Calculated properties

Compound & Case & Method & Remark & Result \\
\hline
amorphous gallium zinc oxide with an atomic Ga:Zn ratio of 5:1 & O atom (neighbours Ga at 1.83 Å (which has 4 O), Ga at 1.91 Å (4 O), Zn at 2.00 Å (5 O); 2.59 Å from the defect) at an O vacancy (charge 0; the missing O was bonded to 3 Ga; nearest metals Ga at 1.5 Å, Ga at 1.8 Å, Ga at 2.4 Å, Zn at 3.2 Å and Ga at 3.5 Å), convolved with a 1 eV broadening function, energies calibrated on the observed peak of ZnO & r²SCAN with half a core hole & such values missed their lab check; a learned potential made the glass & O K-edge NEXAFS peak position (5th of 5) 547.0 eV \\
non-crystalline Al2O3 & one triplet O2 molecule, static, min.-energy site, 1 cell, d(center–nearest atom) = 2.31 Å in pristine glass, min. contact d(O···Al) = 2.39 Å & r²SCAN+rVV10 & a learned potential made the glass; the search can miss sites where the gas takes an electron or reacts & overall charge on the molecule by Bader partitioning -0.20 e; molecular spin population as a fraction of that of the isolated molecule 0.92; molecular bond length 1.234 Å; greatest distance moved by any atom of the glass 0.30 Å; deformation energy of the glass 0.19 eV \\
amorphous indium zinc oxide with an atomic In:Zn ratio of 1:2 & Zn atom (bonded to 4 O at 1.92 to 2.05 Å) (the higher in coupling of 2 such), quenched sample no. 5, free of defects & HSE06 on r²SCAN geometries & such values missed their lab check; a learned potential made the glass & ⁶⁷Zn quadrupole coupling C_Q (eQV_zz/h) 42.3 MHz \\
amorphous In-Ga-Zn oxide (In:Ga:Zn = 1:2:1) & Ga atom (bonded to 4 O and 1 H; to 4 O without the defect; 1.88 Å from the defect) at interstitial H (charge -1; as H on metal; nearest metals Zn at 1.7 Å, Ga at 1.9 Å, Zn at 2.4 Å, Ga at 2.5 Å and In at 3.4 Å) & HSE06 on r²SCAN geometries & such values missed their lab check; a learned potential made the glass; usually not the lowest form at this charge & ⁷¹Ga quadrupolar coupling constant C_Q -21.8 MHz \\